First-principles data

At the ωB97M-V/SMD//B3LYP-D4 with no outer waters level, aqueous [Ru(C2H6O7P2)(H2O)4]⁺ (octahedral, doublet, ligand bound by 2 phosphoryl O, protonated at alcohol O and phosphoryl O ×2; ligand, in any protonation state: 1-hydroxyethane-1,1-diphosphonate) shows a highest occupied orbital eigenvalue ε_H of -9.784 eV, a LUMO level (possibly a diffuse orbital) of -1.201 eV, a continuum-model energy of solvation of -422.3 kJ/mol and a total dipole moment (COM origin) of 20.07 D.
According to ωB97M-V/SMD//B3LYP-D4 with no outer waters, aqueous [MoO2(C2O4)(OH)(H2O)]⁻ (distorted octahedral, singlet, ligand bound by 2 carboxyl O; ligand, in any protonation state: oxalate) has a highest occupied orbital eigenvalue ε_H of -10.136 eV, a LUMO level (possibly a diffuse orbital) of -0.044 eV, a continuum-model energy of solvation of -278.2 kJ/mol and a total dipole moment (COM origin) of 10.39 D.